Compound, Space group, System, Theory, Remark, Result
cubic Y2O3, -, "Cl substituting for O, charge 0, spin 1/2, about C1 symmetry, nucleus: Y with 6 O at 2.24 to 2.38 Å, 3.65 Å from the atom with the most spin", r2SCAN on HSE06 geometries, "hardly checked against measurements for such a metal; the orbital term is left out, and may be large; the isotropic part lacks core polarization", ⁸⁹Y isotropic hyperfine coupling constant -12.9 MHz; Y-89 axial HFCC b (A∥ = a_iso + 2b) -2.62 MHz
amorphous Ga-Zn-O with Ga:Zn = 5:1, -, "O atom (of a hydroxyl; neighbours Ga at 1.90 Å (which has 4 O), Ga at 1.90 Å (4 O); H at 0.969 Å; 0.97 Å from the defect) at interstitial H (charge +1; as a hydroxyl; nearest metals Ga at 2.5 Å, Ga at 2.5 Å, Ga at 2.8 Å, Zn at 3.1 Å and Zn at 3.3 Å)", DFT-r2SCAN, "not checked against measurements; a learned potential made the glass; without the cell's charged background, about 0.2 eV higher per unit of positive charge; with the core hole its sign may differ", initial-state O 1s core-level shift (CLS) from the mean O binding energy in the defect-free film 1.40 eV; change in the atom's initial-state O 1s binding energy on introducing the defect 1.91 eV
reaction OH* → H* + O* on Al/Rh-terminated RhAl(110) precovered with 5.9 Al(CH3) per nm², -, simulation cell of 1.01 nm² in the surface plane, optB88-vdW//rev-vdW-DF2, "the same calculation in rev-vdW-DF2 missed its lab check on clean surfaces' barriers; the surface itself rearranges; the layer rearranges into a higher form than its reference, and a lower one may exist; only an estimate, as no saddle converged", "ETS − EIS, with the adsorbed reactant as initial state 1.76 eV"
NiSi, Pnma, "Ru randomly substituted for Ni, concentration 24% on the nickel sublattice, 12.0 per 100 sites overall", DFT-PBEsol, "a cell changed shape, which a film might not allow", calculated density 6.55 g/cm³; relative volume difference from the pristine crystal with the same number of sites (uncertain by 0.5 percentage points or more) 3.8 %
LaCl3(10-10) surface, -, "reaction La* + 3 Cl* + 2 N2H4(g) → La vacancy + LaCl3(N2H4)2(g) at a top La atom (originally bonded to 8 Cl), lateral cell area of 1.96 nm²", ωB97M-V//r2SCAN+rVV10, not checked against measurements, total reaction energy per atom removed 2.80 eV
β-Ga2O3, -, "C substituting for O paired with an O vacancy, on O bonded to 3 Ga at 1.91 Å on average and O bonded to 4 Ga at 2.01 Å on average, magnetization 0 μB per cell at charge +2 and 1 μB per cell at charge +1, not the lowest-energy form at charge +2", DFT-r2SCAN, one charge is never the lowest (negative U); such values missed their lab check, FWHM at 0 K of the luminescence from electron capture by a centre of charge +2 0.51 eV
SiH3Cl* dissociation to SiH2Cl* + H* on the (112) face of Si-terminated tetragonal MoSi2 carrying 1.8 C6H6 per nm², -, simulation cell of 1.65 nm² in the surface plane, RPBE//rev-vdW-DF2, DFT didn't follow the whole path, "Ea,app (from the gas-phase reactant) 0.69 eV"
Ni3Si, Pm-3m, "solute Fe atoms, chemical-potential range limited by precipitation of the pure elements or by vacancies forming spontaneously, without other compounds as competing phases", PBEsol on r2SCAN geometries, not checked against measurements, "activation energy for interstitial diffusion at equilibrium under Ni-rich conditions, referenced to the most stable site 4.42 eV; activation energy for interstitial diffusion at equilibrium under Si-rich conditions, referenced to the most stable site 4.63 eV"
InAlP2, P-4m2, B substituting for P, DD-RSH-CAM, a further charge may be stable, max. stable charge state q 0.00 e; minimum stable charge q_min -2 e
"one Ta atom on free-standing single-layer trigonal-prismatic (1H) MoS2 with one top-face S vacancy, at 4% biaxial tensile strain", -, "at its adsorption site for approach from above, sheet supercell of 80 atoms", r2SCAN+rVV10, -, "HOMO level, with the atom-side vacuum level as zero -5.60 eV; energy of the lowest unoccupied state referenced to the atom-side vacuum level -5.00 eV"
polar orthorhombic (Pca21) Hf0.5Zr0.5O2 with Ba on 3.12% of the cation sites and compensating vacancies on 1.56% of the O sites, -, "(001) film at -3% biaxial strain, one quasi-random Zr16Hf15BaO63 cell, uniform polarization reversal with oxygen crossing the cation planes, through Pbcm", HSE06 on r2SCAN+rVV10 geometries, not checked against measurements, ferroelectric switching energy barrier 122.5 meV per formula unit
"clean, distorted cubic TaN(100) surface", -, "Mo atom (in ClMoO2; bonded to 2 O and Cl, and to N and Ta of the surface) of the adsorbed product of the step MoO2Cl2 → MoO2Cl* + Cl*, adsorbed at a surface density of 0.65 × 10¹⁴ per cm²", r2SCAN on r2SCAN+rVV10 geometries, "the thin slab distorts; the surface is metastable, as it has a lower form; the program warned about the relaxation's electronic state; the product may have lower forms", "net Bader charge of the molybdenum atom in the ground state 1.40 e; final-state Bader charge of Mo, including the core-hole charge 1.03 e; number of electrons gained by the adsorbate on core-hole formation from Bader analysis, which overestimates the charge transfer 1.19"
gaseous BMe3(NHMe2), -, name: (dimethylamine)trimethylboron, ωB97M-V without VV10//ωB97X-D3(BJ), -, permanent dipole moment (PDM) 4.60 D
zinc-blende ZnSe, F-43m, "Cl on Se's site next to N on Se's site, charge 0, Cs symmetry, local vibrational mode: the highest of 4, mainly a stretch of Zn-N", RPBE at r2SCAN's lattice, -, vibrational wavenumber in the harmonic approximation using a cell with 64 sites and a single k point 577 1/cm
clean m-HfO2(001), -, "O atom (bonded to C, and to 2 Hf of the surface) of intact adsorbed CoCp(CO)2, adsorbed at a surface density of 0.95 × 10¹⁴ per cm²", r2SCAN ΔSCF on r2SCAN+rVV10 geometries, "its lab check passed, but had no case like this; the surface is metastable, as it has a lower form; a bond of the surface opens; less sure, as electrons probably drifted into a level that the hole pulls down", binding energy Eb of the oxygen 1s level with respect to the vacuum level of the surface without adsorbates (calibrated to one measured line) 537.62 eV; O 1s relative binding energy (substrate line set to zero) 1.57 eV; final-state relaxation term in BE(O 1s) − BE(substrate O 1s) 0.43 eV
gaseous La(vinyl)3, -, name: trivinyllanthanum, G0W0@ωB97X-D3(BJ)//ωB97X-D3(BJ), not checked against measurements, "EB of occupied level 1 (numbered from the HOMO, degenerate levels grouped) 8.5 eV; EB of occupied level 2 (numbered from the HOMO, degenerate levels grouped) 8.7 eV; EB of occupied level 3 (numbered from the HOMO, degenerate levels grouped) 9.0 eV; EB of occupied level 4 (numbered from the HOMO, degenerate levels grouped) 10.0 eV; EB of occupied level 5 (numbered from the HOMO, degenerate levels grouped) 10.3 eV; EB of occupied level 6 (numbered from the HOMO, degenerate levels grouped) 13.4 eV"
non-crystalline In–Ga–Zn oxide with [In]:[Ga]:[Zn] = 5:1:6, -, "O atom (bonded to 2 In and 2 Zn; 3.04 Å from the defect) at an O vacancy (charge +2; the missing O was bonded to 4 Zn; nearest metals Zn at 2.5 Å, Zn at 2.6 Å, Zn at 2.6 Å, Zn at 2.9 Å and Zn at 3.0 Å)", HSE06 on r2SCAN geometries, such values missed their lab check; a learned potential made the glass, ¹⁷O C_Q -2.08 MHz
Ge–Ge bond cleavage by water in the Ge cluster model Ge(GeH3)(OH)2-GeH3 in the aqueous phase, -, "microsolvated by 6 additional waters, in pure water, direct adduct-free channel", ωB97M-V/SMD//B3LYP-D4, this method missed its lab check, "complexation free energy at 25 °C (reactant complex minus separated reactants) 8.3 kJ/mol; first-step activation free energy measured from the separated reactants (Ge–O formation with Ge–Ge scission and H transfer, 25 °C) 129.6 kJ/mol; ΔG(INT) relative to isolated reactants (bond cleaved, new group on central atom, T = 25 °C) 126.3 kJ/mol; ΔGPC relative to isolated reactants (T = 25 °C) 3.9 kJ/mol"
NaCl, Fm-3m, fully relaxed (001)[110] shear deformation, DFT-PBEsol, the same calculation in r2SCAN missed its lab check, theoretical strength in shear τth (first local maximum of the Cauchy stress) 2.32 GPa
F-terminated α-Al2O3(0001) (15.3 F/nm²), -, "ligand transfer F* + GaCl3 → Cl* + GaFCl2, which hands Cl to a top Al atom (originally bonded to 3 O and 3 F), lateral cell area of 1.37 nm²", r2SCAN+rVV10, a surface atom is also pulled from its site; the product has a lower form, change in zero-point energy from the separated reactants to the separated products -0.03 eV
Mo2C, Pbcn, "vacancy-mediated migration of Li, Mo-site substitution plus Mo vacancy, a < c < b cell convention", PBEsol on r2SCAN geometries, not checked against measurements, binding energy of the solute–vacancy pair (positive values mean binding) 0.34 eV
AlN, -, "O interstitial, N↑ − N↓ equivalent to 0 μB at q = 0 and 1 μB at q = -1", DD-r2SCAN, one charge is never the lowest (negative U); one vibration describes it poorly; such values missed their lab check, "SHR in charge state 0, from the geometry of charge state -1 68; effective phonon frequency ħΩ for charge state 0 in the 0/-1 configuration coordinate diagram 40 meV; effective phonon frequency ħΩ for charge state -1 in the 0/-1 configuration coordinate diagram 54 meV; 0 K emission peak width (FWHM) for capture of a VBM hole by the -1 charge state 0.57 eV"
Rh, Fm-3m, "Cl atom adsorption on the (111) surface, hcp-hollow adsorption of Cl midway between close-packed steps (type B, triangular microfacet), 3-fold coordinated by terrace Rh, Cl–Cl spacing 8.0 Å in the step direction, unreconstructed vicinal (332) with 12.3 Å terraces", DFT-PBEsol, -, perpendicular distance d⊥ above the bulk-terminated terrace 1.80 Å; d_min(Cl-Rh) 2.39 Å
amorphous In-Ga oxide (In:Ga = 1:5), -, "Ga atom (bonded to 5 O; 3.00 Å from the defect) at interstitial H (charge -1; as H on metal; nearest metals Ga at 1.6 Å, Ga at 2.1 Å, In at 2.9 Å, Ga at 3.0 Å and Ga at 3.0 Å)", DFT-r2SCAN, "not checked against measurements; a learned potential made the glass; usually not the lowest form at this charge; without the cell's charged background, about 0.2 eV higher per unit of positive charge; with the core hole its sign may differ", initial-state Ga 1s core-level shift (CLS) from the mean Ga binding energy in the defect-free film -0.01 eV; change in the atom's initial-state Ga 1s binding energy on introducing the defect 0.02 eV